Calculated properties

| Compound | Method | Remark | Activation energy from the adsorbed reactant [eV] |
|---|---|---|---|
| reaction Ti(N(CH3)2)3(NH2)(Cp)* → Ti(N(CH3)2)3Cp(NH)* + H* on N/Ti-terminated TiN(100) | rev-vdW-DF2 | this method missed its lab check | 1.07 |